{"formula": "intermetallic Sc3CoNi2", "sg": "P4/mmm", "xc": "HISS", "remark": "doubtful", "volume per atom [Å3/atom]": 16.6}